r²SCAN+U predicts that CaFeF$_5$ (space group P2$_1$/c, no. 14) (remark: without scattering by spins) has a lattice thermal conductivity along a at 300 K by the Boltzmann equation in r2SCAN+U of 1.62 W/(m K), a lattice thermal conductivity along b at 300 K by the Boltzmann equation in r2SCAN+U of 1.86 W/(m K), a lattice thermal conductivity along c at 300 K by the Boltzmann equation in r2SCAN+U of 1.89 W/(m K), a lattice thermal conductivity in its best direction at 300 K by the Boltzmann equation in r2SCAN+U of 1.92 W/(m K) and a mean lattice thermal conductivity with one isotope of each element at 300 K by the Boltzmann equation in r2SCAN+U of 1.80 W/(m K).
r²SCAN+U predicts that GdFeO3-type YTiO$_3$ (remark: without scattering by spins) has a lattice thermal conductivity along a at 300 K by the Boltzmann equation in r2SCAN+U of 6.32 W/(m K), a lattice thermal conductivity along b at 300 K by the Boltzmann equation in r2SCAN+U of 5.83 W/(m K), a lattice thermal conductivity along c at 300 K by the Boltzmann equation in r2SCAN+U of 5.94 W/(m K), a lattice thermal conductivity in its best direction at 300 K by the Boltzmann equation in r2SCAN+U of 6.32 W/(m K) and a mean lattice thermal conductivity with one isotope of each element at 300 K by the Boltzmann equation in r2SCAN+U of 6.05 W/(m K).
r²SCAN+U predicts that Na$_2$PbNiO$_4$ (space group Pbcm, no. 57) (remark: without scattering by spins) has a lattice thermal conductivity along a at 300 K by the Boltzmann equation in r2SCAN+U of 4.26 W/(m K), a lattice thermal conductivity along b at 300 K by the Boltzmann equation in r2SCAN+U of 4.67 W/(m K), a lattice thermal conductivity along c at 300 K by the Boltzmann equation in r2SCAN+U of 3.22 W/(m K), a lattice thermal conductivity in its best direction at 300 K by the Boltzmann equation in r2SCAN+U of 4.67 W/(m K) and a mean lattice thermal conductivity with one isotope of each element at 300 K by the Boltzmann equation in r2SCAN+U of 4.08 W/(m K).
r²SCAN+U predicts that Hg-1234 (Ba$_2$Ca$_3$Cu$_4$HgO$_{10}$) (remark: without scattering by spins) has a lattice thermal conductivity along a at 300 K by the Boltzmann equation in r2SCAN+U of 4.68 W/(m K), a lattice thermal conductivity along b at 300 K by the Boltzmann equation in r2SCAN+U of 4.68 W/(m K), a lattice thermal conductivity along c at 300 K by the Boltzmann equation in r2SCAN+U of 1.67 W/(m K), a lattice thermal conductivity in its best direction at 300 K by the Boltzmann equation in r2SCAN+U of 4.68 W/(m K) and a mean lattice thermal conductivity with one isotope of each element at 300 K by the Boltzmann equation in r2SCAN+U of 3.72 W/(m K).
r²SCAN+U gives BaCuO$_2$(O$_2$) (space group P-1, no. 2) (remark: without scattering by spins) a lattice thermal conductivity along a at 300 K by the Boltzmann equation in r2SCAN+U of 2.57 W/(m K), a lattice thermal conductivity along b at 300 K by the Boltzmann equation in r2SCAN+U of 2.76 W/(m K), a lattice thermal conductivity along c at 300 K by the Boltzmann equation in r2SCAN+U of 2.38 W/(m K), a lattice thermal conductivity in its best direction at 300 K by the Boltzmann equation in r2SCAN+U of 3.28 W/(m K) and a mean lattice thermal conductivity with one isotope of each element at 300 K by the Boltzmann equation in r2SCAN+U of 2.66 W/(m K).
r²SCAN+U gives CaCu$_3$O$_4$ (space group Pm-3n, no. 223) (remark: without scattering by spins) a lattice thermal conductivity along a at 300 K by the Boltzmann equation in r2SCAN+U of 17.40 W/(m K), a lattice thermal conductivity along b at 300 K by the Boltzmann equation in r2SCAN+U of 17.40 W/(m K), a lattice thermal conductivity along c at 300 K by the Boltzmann equation in r2SCAN+U of 17.40 W/(m K), a lattice thermal conductivity in its best direction at 300 K by the Boltzmann equation in r2SCAN+U of 17.40 W/(m K) and a mean lattice thermal conductivity with one isotope of each element at 300 K by the Boltzmann equation in r2SCAN+U of 17.88 W/(m K).
r²SCAN+U gives Fe$_2$SiO$_4$ olivine (remark: without scattering by spins) a lattice thermal conductivity along a at 300 K by the Boltzmann equation in r2SCAN+U of 2.23 W/(m K) and a mean lattice thermal conductivity with one isotope of each element at 300 K by the Boltzmann equation in r2SCAN+U of 4.07 W/(m K). Experimentally, it has a thermal conductivity of 3.5 W/(m K) (296 K).
r²SCAN+U gives fingerite (Cu$_{11}$V$_6$O$_{26}$) (remark: without scattering by spins) a lattice thermal conductivity along a at 300 K by the Boltzmann equation in r2SCAN+U of 1.94 W/(m K), a lattice thermal conductivity along b at 300 K by the Boltzmann equation in r2SCAN+U of 1.58 W/(m K), a lattice thermal conductivity along c at 300 K by the Boltzmann equation in r2SCAN+U of 2.39 W/(m K), a lattice thermal conductivity in its best direction at 300 K by the Boltzmann equation in r2SCAN+U of 2.44 W/(m K) and a mean lattice thermal conductivity with one isotope of each element at 300 K by the Boltzmann equation in r2SCAN+U of 1.94 W/(m K).
r²SCAN+U gives double perovskite WMnBa2O6 (remark: without scattering by spins) a lattice thermal conductivity along a at 300 K by the Boltzmann equation in r2SCAN+U of 4.31 W/(m K), a lattice thermal conductivity along b at 300 K by the Boltzmann equation in r2SCAN+U of 4.31 W/(m K), a lattice thermal conductivity along c at 300 K by the Boltzmann equation in r2SCAN+U of 4.31 W/(m K), a lattice thermal conductivity in its best direction at 300 K by the Boltzmann equation in r2SCAN+U of 4.31 W/(m K) and a mean lattice thermal conductivity with one isotope of each element at 300 K by the Boltzmann equation in r2SCAN+U of 4.32 W/(m K).
r²SCAN+U predicts that FeVO$_4$-I (remark: without scattering by spins) has a lattice thermal conductivity along a at 300 K by the Boltzmann equation in r2SCAN+U of 3.58 W/(m K), a lattice thermal conductivity along b at 300 K by the Boltzmann equation in r2SCAN+U of 3.50 W/(m K), a lattice thermal conductivity along c at 300 K by the Boltzmann equation in r2SCAN+U of 3.26 W/(m K), a lattice thermal conductivity in its best direction at 300 K by the Boltzmann equation in r2SCAN+U of 3.74 W/(m K) and a mean lattice thermal conductivity with one isotope of each element at 300 K by the Boltzmann equation in r2SCAN+U of 3.47 W/(m K).
r²SCAN+U gives RbCrTiV$_2$O$_8$ (space group P-1, no. 2) (remark: without scattering by spins) a lattice thermal conductivity along a at 300 K by the Boltzmann equation in r2SCAN+U of 3.24 W/(m K), a lattice thermal conductivity along b at 300 K by the Boltzmann equation in r2SCAN+U of 8.54 W/(m K), a lattice thermal conductivity along c at 300 K by the Boltzmann equation in r2SCAN+U of 3.67 W/(m K), a lattice thermal conductivity in its best direction at 300 K by the Boltzmann equation in r2SCAN+U of 8.55 W/(m K) and a mean lattice thermal conductivity with one isotope of each element at 300 K by the Boltzmann equation in r2SCAN+U of 5.04 W/(m K).
r²SCAN+U predicts that Fe$_4$O$_3$F$_5$ (space group Cmcm, no. 63) (remark: without scattering by spins) has a lattice thermal conductivity along a at 300 K by the Boltzmann equation in r2SCAN+U of 5.82 W/(m K), a lattice thermal conductivity along b at 300 K by the Boltzmann equation in r2SCAN+U of 8.19 W/(m K), a lattice thermal conductivity along c at 300 K by the Boltzmann equation in r2SCAN+U of 6.53 W/(m K), a lattice thermal conductivity in its best direction at 300 K by the Boltzmann equation in r2SCAN+U of 8.19 W/(m K) and a mean lattice thermal conductivity with one isotope of each element at 300 K by the Boltzmann equation in r2SCAN+U of 6.85 W/(m K).
r²SCAN+U gives MgVSiO$_4$ (space group P4$_1$22, no. 91) (remark: without scattering by spins) a lattice thermal conductivity along a at 300 K by the Boltzmann equation in r2SCAN+U of 24.53 W/(m K), a lattice thermal conductivity along b at 300 K by the Boltzmann equation in r2SCAN+U of 24.53 W/(m K), a lattice thermal conductivity along c at 300 K by the Boltzmann equation in r2SCAN+U of 24.76 W/(m K), a lattice thermal conductivity in its best direction at 300 K by the Boltzmann equation in r2SCAN+U of 24.76 W/(m K) and a mean lattice thermal conductivity with one isotope of each element at 300 K by the Boltzmann equation in r2SCAN+U of 24.90 W/(m K).
r²SCAN+U gives Ca$_3$Cu$_2$O$_5$ (space group Immm, no. 71) (remark: without scattering by spins) a lattice thermal conductivity along a at 300 K by the Boltzmann equation in r2SCAN+U of 7.46 W/(m K), a lattice thermal conductivity along b at 300 K by the Boltzmann equation in r2SCAN+U of 8.65 W/(m K), a lattice thermal conductivity along c at 300 K by the Boltzmann equation in r2SCAN+U of 6.01 W/(m K), a lattice thermal conductivity in its best direction at 300 K by the Boltzmann equation in r2SCAN+U of 8.65 W/(m K) and a mean lattice thermal conductivity with one isotope of each element at 300 K by the Boltzmann equation in r2SCAN+U of 7.45 W/(m K).
r²SCAN+U gives BaCu$_{14}$O$_8$ (space group C2/c, no. 15) a lattice thermal conductivity along a at 300 K by the Boltzmann equation in r2SCAN+U of 0.64 W/(m K), a lattice thermal conductivity along b at 300 K by the Boltzmann equation in r2SCAN+U of 0.77 W/(m K), a lattice thermal conductivity along c at 300 K by the Boltzmann equation in r2SCAN+U of 0.91 W/(m K), a lattice thermal conductivity in its best direction at 300 K by the Boltzmann equation in r2SCAN+U of 0.91 W/(m K), a free path beyond which half of the heat is carried at 300 K by the Boltzmann equation in r2SCAN+U of 2.5 nm and a mean lattice thermal conductivity with one isotope of each element at 300 K by the Boltzmann equation in r2SCAN+U of 0.77 W/(m K).
r²SCAN+U gives ZnNiPt2O6 (space group Cmmm) a lattice thermal conductivity along a at 300 K by the Boltzmann equation in r2SCAN+U of 24.03 W/(m K), a lattice thermal conductivity along b at 300 K by the Boltzmann equation in r2SCAN+U of 18.79 W/(m K), a lattice thermal conductivity along c at 300 K by the Boltzmann equation in r2SCAN+U of 35.40 W/(m K), a lattice thermal conductivity in its best direction at 300 K by the Boltzmann equation in r2SCAN+U of 35.40 W/(m K), a free path beyond which half of the heat is carried at 300 K by the Boltzmann equation in r2SCAN+U of 116.9 nm and a mean lattice thermal conductivity with one isotope of each element at 300 K by the Boltzmann equation in r2SCAN+U of 26.58 W/(m K).
r²SCAN+U gives Sr$_{16}$Cu$_8$O$_{23}$ (space group P-1, no. 2) (remark: without scattering by spins) a lattice thermal conductivity along a at 300 K by the Boltzmann equation in r2SCAN+U of 5.59 W/(m K), a lattice thermal conductivity along b at 300 K by the Boltzmann equation in r2SCAN+U of 5.08 W/(m K), a lattice thermal conductivity along c at 300 K by the Boltzmann equation in r2SCAN+U of 4.86 W/(m K), a lattice thermal conductivity in its best direction at 300 K by the Boltzmann equation in r2SCAN+U of 5.64 W/(m K) and a mean lattice thermal conductivity with one isotope of each element at 300 K by the Boltzmann equation in r2SCAN+U of 5.23 W/(m K).
r²SCAN+U+rVV10 predicts that NiS$_2$O$_6$F$_2$ (space group P-3, no. 147) (remark: without scattering by spins) has a lattice thermal conductivity along a at 300 K by the Boltzmann equation in r2SCAN+U of 3.53 W/(m K), a lattice thermal conductivity along b at 300 K by the Boltzmann equation in r2SCAN+U of 3.53 W/(m K), a lattice thermal conductivity along c at 300 K by the Boltzmann equation in r2SCAN+U of 0.92 W/(m K), a mean lattice thermal conductivity with one isotope of each element at 300 K by the Boltzmann equation in r2SCAN+U of 2.67 W/(m K) and a lattice thermal conductivity in its best direction at 300 K by the Boltzmann equation in r2SCAN+U of 3.53 W/(m K).
r²SCAN+U predicts that La$_7$Mo$_7$O$_{30}$ (space group R-3, no. 148) (remark: without scattering by spins) has a lattice thermal conductivity along a at 300 K by the Boltzmann equation in r2SCAN+U of 1.98 W/(m K), a lattice thermal conductivity along b at 300 K by the Boltzmann equation in r2SCAN+U of 1.98 W/(m K), a lattice thermal conductivity along c at 300 K by the Boltzmann equation in r2SCAN+U of 2.30 W/(m K), a lattice thermal conductivity in its best direction at 300 K by the Boltzmann equation in r2SCAN+U of 2.30 W/(m K) and a mean lattice thermal conductivity with one isotope of each element at 300 K by the Boltzmann equation in r2SCAN+U of 2.09 W/(m K).
r²SCAN+U gives Li2Mn2OF6 (space group P-1) (remark: without scattering by spins) a lattice thermal conductivity along a at 300 K by the Boltzmann equation in r2SCAN+U of 2.07 W/(m K), a lattice thermal conductivity along b at 300 K by the Boltzmann equation in r2SCAN+U of 2.36 W/(m K), a lattice thermal conductivity along c at 300 K by the Boltzmann equation in r2SCAN+U of 2.04 W/(m K), a lattice thermal conductivity in its best direction at 300 K by the Boltzmann equation in r2SCAN+U of 2.61 W/(m K) and a mean lattice thermal conductivity with one isotope of each element at 300 K by the Boltzmann equation in r2SCAN+U of 2.30 W/(m K).
r²SCAN+U+rVV10 predicts that VF$_4$ (space group Pmna, no. 53) (remark: without scattering by spins) has a lattice thermal conductivity along a at 300 K by the Boltzmann equation in r2SCAN+U of 6.85 W/(m K), a lattice thermal conductivity along b at 300 K by the Boltzmann equation in r2SCAN+U of 1.31 W/(m K), a lattice thermal conductivity along c at 300 K by the Boltzmann equation in r2SCAN+U of 4.69 W/(m K), a mean lattice thermal conductivity with one isotope of each element at 300 K by the Boltzmann equation in r2SCAN+U of 4.28 W/(m K) and a lattice thermal conductivity in r2SCAN+U with dispersion forces at 300 K in the best direction of 6.8 W/(m K).
r²SCAN+U+rVV10 predicts that β-TiCl$_3$ (space group P6$_3$/mcm, no. 193) (remark: without scattering by spins) has a lattice thermal conductivity along a at 300 K by the Boltzmann equation in r2SCAN+U of 0.88 W/(m K), a lattice thermal conductivity along b at 300 K by the Boltzmann equation in r2SCAN+U of 0.88 W/(m K), a lattice thermal conductivity along c at 300 K by the Boltzmann equation in r2SCAN+U of 14.32 W/(m K), a mean lattice thermal conductivity with one isotope of each element at 300 K by the Boltzmann equation in r2SCAN+U of 5.56 W/(m K) and a lattice thermal conductivity in its best direction at 300 K by the Boltzmann equation in r2SCAN+U of 14.32 W/(m K).
r²SCAN+U predicts that Sr6Ni5O15 (space group R-3) (remark: without scattering by spins) has a lattice thermal conductivity along a at 300 K by the Boltzmann equation in r2SCAN+U of 1.21 W/(m K), a lattice thermal conductivity along b at 300 K by the Boltzmann equation in r2SCAN+U of 1.21 W/(m K), a lattice thermal conductivity along c at 300 K by the Boltzmann equation in r2SCAN+U of 2.18 W/(m K), a lattice thermal conductivity in its best direction at 300 K by the Boltzmann equation in r2SCAN+U of 2.18 W/(m K) and a mean lattice thermal conductivity with one isotope of each element at 300 K by the Boltzmann equation in r2SCAN+U of 1.54 W/(m K).
r²SCAN+U predicts that Cu$_2$Ta$_4$O$_{11}$ (space group P2$_1$2$_1$2$_1$, no. 19) has a lattice thermal conductivity along a at 300 K by the Boltzmann equation in r2SCAN+U of 1.26 W/(m K), a lattice thermal conductivity along b at 300 K by the Boltzmann equation in r2SCAN+U of 1.16 W/(m K), a lattice thermal conductivity along c at 300 K by the Boltzmann equation in r2SCAN+U of 1.56 W/(m K), a lattice thermal conductivity in its best direction at 300 K by the Boltzmann equation in r2SCAN+U of 1.56 W/(m K), a free path beyond which half of the heat is carried at 300 K by the Boltzmann equation in r2SCAN+U of 2.9 nm and a mean lattice thermal conductivity with one isotope of each element at 300 K by the Boltzmann equation in r2SCAN+U of 1.34 W/(m K).